Simulation summary

At the r²SCAN level, Zr2NbMoC4 (R3m) shows a states at the Fermi level per eV per atom of its element (Zr 4d) of 0.21, a states at the Fermi level per eV per atom of its element (Nb 4d) of 0.49, a states at the Fermi level per eV per atom of its element (Mo 4d) of 0.65 and a states at the Fermi level per eV per atom of its element (C 2p) of 0.15.
At the r²SCAN level, ScMgAl2 (P4/mmm) shows a states at the Fermi level per eV per atom of its element (Sc 3d) of 0.58 and a states at the Fermi level per eV per atom of its element (Al 3p) of 0.21.
At the r²SCAN level, SnAl2Ga2 (P4/mbm, no. 127) shows a states at the Fermi level per eV per atom of its element (Ga 4s) of 0.11, a states at the Fermi level per eV per atom of its element (Ga 4p) of 0.25, a states at the Fermi level per eV per atom of its element (Al 3p) of 0.25, a states at the Fermi level per eV per atom of its element (Sn 5s) of 0.077 and a states at the Fermi level per eV per atom of its element (Sn 5p) of 0.39.
At the r²SCAN level, WTeS (F-43m) shows a states at the Fermi level per eV per atom of its element (W 5d) of 1.13, a states at the Fermi level per eV per atom of its element (Te 5s) of 0.015, a states at the Fermi level per eV per atom of its element (Te 5p) of 0.58 and a states at the Fermi level per eV per atom of its element (S 3p) of 0.23.